asymmetric 40.5° grain boundary (5 -14 3)/(-5 -13 6) (Σ23) in CsCl-type NiAl / r²SCAN / site-to-nucleus distance of the largest interstitial site: 2.06 Å
ZnInGaO4 (space group R3m, No. 160), Al substitutional on In, ordered model, neutral, 1e20 defects/cm³ / r2SCAN + T-matrix and Boltzmann transport (remark: this method missed its lab check; the real, disordered material conducts heat much less well) / κ_lat perpendicular to c at 300 K: 25.0 W/m·K / κ_L ∥ c at 300 K: 18.7 W/m·K
Ga-Zn-O in the amorphous phase (Ga:Zn at. ratio 1:1), metal with a share of the trapped electrons at an O vacancy holding one H (charge -1; with two electrons trapped on metals) / HSE06 on r2SCAN geometries (remark: such values missed their lab check; a learned potential made the glass; most sites are probably less stable than at charge +1) / mean absolute ⁶⁷Zn quadrupolar coupling constant C_Q over 4 sites where that atom is Zn: 31.0 MHz / min abs(C_Q) of ⁶⁷Zn over 4 sites where the atom is Zn: 20.9 MHz / largest absolute ⁶⁷Zn quadrupole coupling constant C_Q among 4 sites occupied by Zn: 46.4 MHz / variability (1 SD) in the magnitude of the ⁶⁷Zn QCC (C_Q) across 4 Zn-occupied sites: 12.0 MHz / mean absolute ⁷¹Ga quadrupolar coupling constant C_Q over 8 sites where that atom is Ga: 24.7 MHz / lower end of the range of unsigned ⁷¹Ga quadrupole couplings C_Q at 8 such gallium sites: 16.7 MHz
Cu2O(100) with bridging OH at an areal density of 5.6/nm², standing in for copper's native oxide, reaction MoO2Br2 → MoO2Br* + Br* (with one of the surface's OH pulled off it and onto the Mo), 1.43 nm² cell, gas at 10 Pa / transition-state theory on r2SCAN+rVV10 (remark: this method missed its lab check on sticking probabilities) / log10 of the back-reaction rate constant in s⁻¹ at 250 °C: 4.6
Si(CH3)(OH) adsorbed on W(110) / rev-vdW-DF2 / adsorbate net charge from Bader charge analysis: -0.27 e / ΔWF on adsorption, 1.14 nm² per adsorbate: -0.43 eV / harmonic ν_max of the adsorbate: 3572 cm^-1
gaseous SeO2(OH)2, name: dihydroxodioxoselenium / binary-encounter-Bethe (BEB) theory on Hartree-Fock orbitals with an ωB97M-V threshold (remark: not checked against measurements) / total electron ionization cross section at 15 eV: 0.234 Å² / total electron ionization cross section at 20 eV: 1.43 Å² / total electron ionization cross section at 30 eV: 4.06 Å² / total electron ionization cross section at 50 eV: 6.86 Å² / total electron ionization cross section at 70 eV: 7.96 Å² / total electron ionization cross section at 100 eV: 8.33 Å²
bare Ru(0001), ordered monolayer of the alcohol C12H26O (R-OH → RO* + ½ H2, R = dodecyl), 3.97 molecules per nm², 1 per cell / rev-vdW-DF2 / n(gauche) for the tail bonds: 0 per cell / mean molecule–substrate bond count: 3 per molecule / average adsorbate–substrate bond length d(O–Ru): 2.17 Å
Ca and Ta co-doped wurtzite AlN (25% and 12.5% of cation sites, respectively), stress-free, one quasi-random Al30Ca12Ta6N48 cell, uniform polarization reversal through the layered hexagonal structure / r²SCAN (remark: the same calculation in r2SCAN+rVV10 missed its lab check; real films switch at far lower fields) / intrinsic coercive field from the maximum slope of the switching path, forward: 19.6 MV/cm / intrinsic coercive field for backward switching, from the steepest slope of the energy path: 18.6 MV/cm
a free-standing (001) film of 12 cation layers cut from tetragonal (P42/nmc) Hf0.5Zr0.5O2, indexed on a 3.6 × 3.6 × 5.2 Å cell, Hf and Zr in alternate planes, bare / r2SCAN+rVV10 (remark: not checked against measurements) / average Bader charge per cation in cation layer 1 from each surface, both sides averaged: 2.59 e / average Bader charge per cation in cation layer 2 from each surface, both sides averaged: 2.66 e / average Bader charge per cation in cation layer 3 from each surface, both sides averaged: 2.67 e / average Bader charge per cation in cation layer 4 from each surface, both sides averaged: 2.68 e / average Bader charge per cation in cation layer 5 from each surface, both sides averaged: 2.68 e / average Bader charge per cation in cation layer 6 from each surface, both sides averaged: 2.68 e
dissociative electron attachment to gas-phase MoH2F3 yielding MoHF3⁻ + H / r2SCAN-D4//ωB97X-D3(BJ) (remark: not checked against measurements) / thermochemical threshold at 0 K: 0.49 eV
RuCp2 adsorbed on α-cristobalite SiO2(101) with 4.9 Si-CH3 per nm², coverage 0.61 per nm², intact / CCSD(T)-corrected RPA+rSE//r2SCAN+rVV10 (remark: not checked against measurements; the cluster correction is less sure than usual) / binding energy to the surface (negative if bound): -0.49 eV
gas-phase reaction Si(OCH3)3(CH2CH2CH3) + Si(OH)(OSiH3)3 → Si(OCH3)2(CH2CH2CH3)(OSi(OSiH3)3) + CH3OH, second reactant: a molecular model of a lone silanol; surface modeled: silica / transition-state theory with Eckart tunneling on PW6B95-D3(BJ)//ωB97X-D3(BJ) (remark: not checked against measurements) / log10 rate constant (cm3 molecule-1 s-1, 100 °C, high-P limit): -26.2 / log10 rate constant (cm3 molecule-1 s-1, 200 °C, high-P limit): -24.6 / log10 rate constant (cm3 molecule-1 s-1, 300 °C, high-P limit): -23.6 / log10 rate constant (cm3 molecule-1 s-1, 400 °C, high-P limit): -22.8
Cu(111) (clean surface), reaction HfCp(NMe2)3 → C11H22HfN3* + H* (by C-H scission; HfCp(NMe2)3 = (cyclopentadienyl)tris(dimethylamido)hafnium) at a full inhibitor layer of 1-hexyne (bound by BuCCH → C6H9* + ½ H2; 6.1 per nm²), 1.48 nm² cell / rev-vdW-DF2//r2SCAN+rVV10 (remark: not checked against measurements; a surface atom is drawn up, over an unknown barrier; from a constrained structure, not a true saddle) / apparent barrier (transition state vs. separated reactants): 4.43 eV / E_a from the adsorbed state: 4.86 eV / TS energy on the inhibited surface relative to that on the uninhibited surface, each at its best site: 4.77 eV
reaction Hf(N(CH3)2)2* + H* → Hf(N(CH3)2)* + HN(CH3)2* on Si-terminated HfSi(210) (axes b < c < a) / harmonic transition-state theory on optB88-vdW//rev-vdW-DF2 (remark: the same calculation in rev-vdW-DF2 missed its lab check on barriers; no saddle was found on the path) / log10(k_rev/s⁻¹) at 300 °C, per site at unit coverages: 8.6
4H-SiC, Ga substitutional on C, 4H polytype, hexagonal (h) C site, charge +1, 2 unpaired electrons / r²SCAN / nearest-neighbor Ga–Si distance: 2.16 Å / Ga–Si stretching force constant for the nearest Si atom: 16.6 eV/Å² / distance from Ga to each of its 2nd to 4th closest Si neighbours: 2.22 Å / bond-stretching force constant between gallium and each of its 2nd to 4th closest silicon atoms: 10.3 eV/Å²
SiClN(C(CH3)(NCH3))(CH3)* → Me-amd* + SiCl* on Ni-terminated δ-Ni2Si(100) (b < a < c), Me-amd: N,N'-dimethylacetamidinate / harmonic transition-state theory on rev-vdW-DF2 (remark: this method missed its lab check on barriers) / log10 k_f(200 °C) in s⁻¹: 5.9 / log10 k_f(300 °C) in s⁻¹: 7.1 / log10 k_f(400 °C) in s⁻¹: 7.8 / log10(k_rev/s⁻¹) at 300 °C, per site at unit coverages: 9.6
gaseous SnBr, name: tin monobromide / binary-encounter-Bethe (BEB) theory on Hartree-Fock orbitals with an ωB97M-V threshold (remark: not checked against measurements) / total electron ionization cross section at 8 eV: 0.225 Å² / total electron ionization cross section at 10 eV: 0.749 Å² / total electron ionization cross section at 12 eV: 1.63 Å² / total electron ionization cross section at 15 eV: 3.39 Å² / total electron ionization cross section at 20 eV: 5.71 Å² / total electron ionization cross section at 30 eV: 8.03 Å²
gaseous SnHCl3, name: trichlorohydridotin / ωB97M-V//ωB97X-D3(BJ) / proportion of Cl 3p character in the vertically ionised molecular orbital: 100 % / hole-orbital RMS radius (vertical ionisation): 2.3 Å
fluorinated monoclinic HfO2(-111), with 18.3 F per nm², one impact of a neutral 15 eV Ar atom, incident along the normal, aimed at a point 0.1 Å from the middle of the widest gap between the top atoms, on a line that passes 1.73 Å from F 1.0 Å above the top and 1.85 Å from F 0.3 Å above the top, slab at 0 K, at the moment of the greatest force on the projectile / PBEsol on r2SCAN geometries (remark: not checked against measurements; one trajectory, not a mean) / P.E. w.r.t. the resting slab and a non-interacting projectile: 10.25 eV
gaseous WClBr2, name: dibromochlorotungsten / ωB97M-V without VV10//ωB97X-D3(BJ) (remark: not checked against measurements) / mean static electronic polarisability: 14.7 Å^3
gas-phase reaction IrCl(PF3)2 → Ir(PF3)2 + Cl / PBE0-D3(BJ) (remark: not checked against measurements) / bond dissociation energy at 298 K (as an enthalpy): 430.3 kJ mol⁻¹ / molar reaction entropy Δ_rS_m at 298 K and 1 bar: 153 J/(mol K)
wurtzite AlN (space group P63mc), Pt on Al's site, neutral, 3 unpaired electrons, averaged over directions / HSE06 (partly with r2SCAN force constants) + T-matrix and Boltzmann transport (remark: the same calculation in r2SCAN missed its lab check; leaves out scattering by the defect's spin or reorientation) / critical defect concentration for a 10% drop in κ_L at 300 K: 2.1e+18 per cm³ / critical defect concentration for a 50% drop in κ_L at 300 K: 4.7e+19 per cm³
pristine RuAl(110), C atom (in C4H10AlO; bonded to 3 H and Al) of reacted AlMe2(OiPr) (split into C4H10AlO (on Al and Ru) and CH3 (on Ru)), coverage 1.00 per nm² / r2SCAN ΔSCF on r2SCAN+rVV10 geometries (remark: not checked against measurements; other products may be lower) / initial-state part of the C 1s shift (relative to C bonded to 3 H and Al in gaseous AlMe2(OiPr), after adding the adsorbate-free surface's work function): 0.60 eV
reactant-side complex (gas-phase protolysis, RhCl(CO)2 + HI → RhI(CO)2 + HCl), singlet / ωB97X-D3(BJ) / ΔS with respect to the free reactants at 298 K and 1 bar: -140.4 J/(mol K) / overall charge on the first reactant's atoms by Hirshfeld (stockholder) partitioning: -0.23 e
amorphous Si3N4 surface with 4.3 NH2 nm⁻² and 4.3 NH nm⁻², reaction [C6H4N3]* + Ru(EtCp)2 → EtCp* + [C6H4N3]Ru(EtCp) (Ru(EtCp)2 = bis(ethylcyclopentadienyl)ruthenium) at a full inhibitor layer of benzotriazole (bound by benzotriazole + NH2* → C6H4N3* + NH3; 3.4 per nm²), 1.16 nm² cell / optB88-vdW//r2SCAN+rVV10 (remark: not checked against measurements; from a constrained structure, not a true saddle; its edge-sharing tetrahedra may be unusually reactive; one patch of a glass that a learned potential made; the slab has a lower form) / apparent barrier (transition state vs. separated reactants): 7.45 eV / E_a from the adsorbed state: 8.38 eV
Ni(CO)⁺ + CO + 2e⁻ channel in electron ionization of gas-phase Ni(CO)2 / CCSD(T)//ωB97X-D3(BJ) (remark: not checked against measurements; a large triples correction) / thermochemical threshold at 0 K: 9.64 eV
gaseous ZrI3, name: zirconium triiodide / ωB97M-V//ωB97X-D3(BJ) (remark: a ground state's spin is unsure) / E(anion, optimized) − E(anion, neutral geometry): -0.36 eV
HCHO/Co(0001) / rev-vdW-DF2 (remark: this method missed its lab check) / ΔE_ads (negative for stable adsorption): -1.11 eV / formation energy w.r.t. CH4(g) + H2O(g) + H2(g): 1.23 eV
substitutional nitrogen impurity (N_O) in amorphous In-Ga-Zn-O of composition In:Ga:Zn = 10:1:1, at an O site originally bonded to Ga at 1.87 Å, In at 2.19 Å, In at 2.31 Å, Fermi level at the conduction band minimum, against ½N2 and ½O2 / HSE06 (relaxed in HSE06) (remark: a learned potential made the glass; not checked against measurements, and a related check on crystals missed; one site in one model) / E^f (q = +1): 5.15 eV / E^f (q = 0): 4.46 eV / E^f (q = -1): 4.36 eV
the gas-phase dissociative electron attachment e⁻ + MgF(OH) → Mg(OH) + F⁻ / B2GP-PLYP-D3(BJ)//ωB97X-D3(BJ) (remark: not checked against measurements) / thermochemical threshold at 0 K: 2.63 eV
dissociative electron attachment to gas-phase AlH2(SH) yielding AlH(SH)⁻ + H / ωB97M-V//ωB97X-D3(BJ) (remark: not checked against measurements) / thermochemical threshold at 0 K: 2.03 eV
antipolar Pbca-Hf0.75Zr0.25O2 with 4.69% O-site vacancies that are not charge-compensated, stress-free, one quasi-random Hf24Zr8O61 cell / HSE06 on r2SCAN+rVV10 geometries (remark: not checked against measurements) / theoretical E_g (counting any defect levels): 1.84 eV